## an isolated pair of neutral Sr and Lu atoms, lowest electronic state found, head-on collision, by centre-of-mass energy
scalar-relativistic MP2 results
remark: not checked against measurements; less sure, as one determinant describes the pair poorly
distance of closest approach (at 1 eV): 2.793 Å
distance of closest approach (at 3 eV): 2.293 Å
distance of closest approach (at 3000 eV): 0.508 Å

## amorphous Si4O5N2, one He atom, at one cell's bottleneck, in a ring of 7 Si, 3 N and 4 O atoms, centred 2.21 Å from the nearest atom of the undisturbed glass, closest contact He to O 2.33 Å
transition-state theory on r²SCAN+rVV10 results
remark: not checked against measurements; a learned potential made the glass; uncertain by an order of magnitude or more; a real film may be far more permeable
log10 of the permeability in mol/(m s Pa) (that cell's, dilute gas, 25 °C): -16.8
log10 of the permeability in mol/(m s Pa) (that cell's, dilute gas, 200 °C): -15.4
log10 of the permeability in mol/(m s Pa) (that cell's, dilute gas, 400 °C): -14.7
log10 of the permeability in mol/(m s Pa) (that cell's, dilute gas, 900 °C): -13.9

## gas-phase dissociative ionization e⁻ + PhNO2 → C6H4NO2 (SMILES O=[N+]([O-])c1[c]cccc1) + H⁺ + 2 e⁻, parent molecule: nitrobenzene
PBE0-D3(BJ)//ωB97X-D3(BJ) results
thermochemical threshold energy at 0 K: 18.41 eV

## free pair of neutral argon and scandium atoms, lowest electronic state found, relative to the separate atoms
scalar-relativistic PBE0 results
remark: not checked against measurements
interaction energy (0.5 Å apart): 849.0 eV
interaction energy (0.6 Å apart): 515.5 eV
interaction energy (0.7 Å apart): 329.5 eV
interaction energy (0.8 Å apart): 206.3 eV
interaction energy (0.9 Å apart): 130.3 eV
interaction energy (1 Å apart): 87.22 eV

## gas-phase ion-pair dissociation e⁻ + Co(O)H2 → Co(O)H⁺ (rearranged) + H⁻ + e⁻
CCSD(T)//ωB97X-D3(BJ) results
remark: not checked against measurements; some of this molecule's thresholds have a large triples correction; spin-contaminated; a species has a lower, rearranged form; the neutral has a lower form
thermochemical threshold energy at 0 K: 7.68 eV

## dipolar dissociation (DD) channel e⁻ + SiHClBrI → Cl⁻ + [SiHBrI]⁺ + e⁻ (gas phase)
CCSD(T)//ωB97X-D3(BJ) results
remark: not checked against measurements
thermochemical threshold energy at 0 K: 8.47 eV

## Sb substituting for Si at the (011) twin boundary in C54 TiSi2, one solute atom per 1.13 nm², with a the shortest axis and c the longest
PBEsol results
remark: not checked against measurements
Rice-Wang change in the work of separation per solute atom (negative if embrittling) (solute at its most stable site on either fracture surface): -1.89 eV

## gaseous Ta(allyl)Cl4, name: (allyl)tetrachlorotantalum
ωB97X-D3(BJ) results
zero-point energy: 2.089 eV

## (0001) face of beta-Si3N4 carrying 6.0 NH2 sites and 6.0 NH sites per nm², band of the C-O stretch of CO bonded to Mo (the higher in wavenumber of 2 such; one mode per cell) at the reacting site after the step Mo(CO)6 → Mo(CO)5* + CO, 1.5 nm² cell
rev-vdW-DF2 results
remark: the product may have lower forms
mean length of the stretching bonds: 1.161 Å

## CH3Cl* dissociation to CH3* and Cl* on NiSi(010) with mixed Ni/Si termination (indexed with b < a < c)
harmonic transition-state theory on RPBE//rev-vdW-DF2 results
remark: the reactant is unbound in this method, so this means little
log10 of the forward rate constant in s⁻¹ (200 °C): 7.1
log10 of the forward rate constant in s⁻¹ (300 °C): 8.3
log10 of the forward rate constant in s⁻¹ (400 °C): 9.2

## amorphous SiO2 with a surface OH density of 4.1 nm⁻², etch step (*O)SiCl3 + HCl(g) + H2O(g) → *OH + H2O(g) + SiCl4(g) (HCl breaking the last Si-O back bond, with H2O as the proton's relay; once the site has reacted with 2 HCl), at the Si that starts bonded to O at 1.61, Cl at 2.01, Cl at 2.03 and Cl at 2.04 Å, whose 1.61 Å bond breaks, 1.45 nm² cell
RPBE//r²SCAN+rVV10 results
remark: not checked against measurements; one patch of a glass that a learned potential made; one site of one small amorphous model; the surface is metastable, as it has a lower form
reaction energy (from the separated reactants to the separated products): -0.12 eV
reaction energy (from the separated reactants to the adsorbed products, before desorption): 0.12 eV
desorption energy of both gaseous products: -0.23 eV

## gaseous WOCl
PBE0-D3(BJ) results
energy of the broken-symmetry doublet relative to the quartet: 54.4 kJ/mol

## Y2Rh3Ge (R-3m)
PBEsol results
remark: not checked against measurements
electron-phonon coupling constant λ: 0.450
transport electron-phonon coupling constant λ_tr (along a): 0.428
transport electron-phonon coupling constant λ_tr (along c): 0.459
logarithmic average phonon energy ω_log: 13.9 meV

## HfZrO4 (Pc), C on O's site, polar orthorhombic phase, Hf and Zr in alternate (001) planes, charge +1, spin 1/2, on the O site with 2 Hf and 2 Zr at a mean 2.19 Å, about C1 symmetry, nucleus: Zr with 7 O at 2.04 to 2.27 Å, 4.52 Å from the atom with the most spin
r²SCAN on HSE06 geometries results
remark: this charge is never the stable one; the isotropic part is numerically unsure by about 3 MHz; the isotropic part lacks core polarization; in a test radical the isotropic part was over 25% off the all-electron value
isotropic ⁹¹Zr hyperfine coupling a: -7.56 MHz

## cluster of 4 Cu atoms on freestanding single-layer MoS2 with one S vacancy per 16 top-layer S sites, lowest form found, unreacted with the surface
HSE06+D3(BJ)//r²SCAN+rVV10 results
remark: the same calculation in r2SCAN+rVV10 missed its lab check; each separated part has a vacancy of its own
binding energy per atom against isolated adatoms (positive if bound): -0.44 eV
energy to split into adsorbed clusters of 2 and 2 atoms: 0.30 eV

## clean (111) facet of Cu, reaction Ru(EtCp)2 → C14H17Ru* + H* (by C-H scission; Ru(EtCp)2 = bis(ethylcyclopentadienyl)ruthenium) at a full inhibitor layer of ethanethiol (bound by EtSH → C2H5S* + ½ H2; 6.1 per nm²), less one molecule per cell,, 1.48 nm² cell
rev-vdW-DF2//r²SCAN+rVV10 results
remark: not checked against measurements
transition-state energy (relative to the separated reactants): 1.03 eV
activation barrier (from the adsorbed state): 1.71 eV
shift of the transition-state energy by the inhibitor (inhibited less uninhibited surface, each at its best site): 0.69 eV
reaction energy (from the separated reactants to the adsorbed products): 0.56 eV

## O DB back-bonded to one Si near SiO2/Si(001), structure model 4, 7.4 Å into the amorphous SiO2 from interface 1
HSE06 results
remark: one site in one model
net spin moment (charge state 0): 1 μB
length of the O atom's shortest bond, to Si (charge state 0): 1.652 Å
intrinsic atomic orbital (IAO) charge of the O atom (charge state 0): -0.48 e
largest Hirshfeld spin of one atom, on O (charge state 0): 0.89 μB

## RP-phase Ca2ZrO4, stress-free, space group Pbca, the ideal Ruddlesden-Popper cell's axes a ≤ b
PBEsol results
remark: the same calculation in r2SCAN+rVV10 missed its lab check
soft-mode frequency along a: 97 cm-1
soft-mode frequency along b: 97 cm-1
soft-mode frequency along c: 193 cm-1
soft-mode share of the ionic permittivity along a: 0.12
soft-mode share of the ionic permittivity along b: 0.12
soft-mode share of the ionic permittivity along c: 0.30

## amorphous Al2O3 with 7.2 OH groups/nm², Cl atom (bonded to Ta; accepting an H bond from O; one of 4 alike) of intact adsorbed TaCl5, coverage 0.90 per nm²
PBEsol ΔSCF on r²SCAN+rVV10 geometries results
remark: its lab check passed, but had no case like this; one small patch, and a learned potential made the glass; the surface is metastable, as it has a lower form; a bond of the surface opens
core-level Cl 2p3/2 binding energy (from the vacuum level of the adsorbate-free surface, calibrated to one measured line): 203.27 eV

## tetragonal (P42/nmc) Hf0.5Zr0.5O2 with Tb on 12.5% of the cation sites and compensating vacancies on 3.12% of the O sites, stress-free, one quasi-random Hf14Zr14Tb4O62 cell
r²SCAN+rVV10 results
remark: the tetragonal cell is distorted, and is tetragonal only on average; nearer to cubic than to tetragonal
volume per cation site: 33.74 Å³

## cerium-doped Hf0.5Zr0.5O2, monoclinic P21/c polymorph, 6.25% cation-site doping, clamped to the polar phase's (111) plane at -1% biaxial strain, in its own lowest orientation, one quasi-random Hf15Zr15Ce2O64 cell
PBEsol results
remark: not checked against measurements; the monoclinic phase is strongly distorted
shortest edge of the pseudocubic cell: 5.071 Å
middle edge of the pseudocubic cell: 5.182 Å
longest edge of the pseudocubic cell: 5.377 Å

## one Sn-for-Al substitution 4.7 Å deep in θ-CuAl2(001) with Al termination
rev-vdW-DF2 results
remark: this method missed its lab check on pure metals
substitution energy (Sn taken from solid α-Sn, Al returned to solid Al): 0.71 eV

## O-vacancy defect near the interface of an amorphous HfO2 film on amorphous Al2O3, 1.7 Å into the amorphous HfO2 from interface 2, at a site bonded to 1 Al + 2 Hf
r2SCAN results
remark: one site in one model; includes a wider rearrangement of the stack; the carrier is trapped on other atoms nearby; not converged with the cell's size; the same calculation in HSE06 missed its lab check
effective correlation energy U (charge 0): -0.16 eV

## hydroxylated monoclinic HfO2(-111), with 2.3 terminal OH and 2.3 bridging OH per nm², N atom (in C6H17HfN2O; bonded to 2 C and Hf) of the adsorbed product of the step O-Hf(NEtMe)3* + H2O → O-Hf(NEtMe)2(OH)* + HNEtMe (earlier: Hf(NEtMe)4 binds at O-H and loses NEtMe as HNEtMe), coverage 0.76 per nm²
PBEsol ΔSCF on r²SCAN+rVV10 geometries results
remark: not checked against measurements; the product may have lower forms
core-level N 1s binding-energy shift (relative to N bonded to 2 C and Hf in gaseous Hf(NEtMe)4): -0.14 eV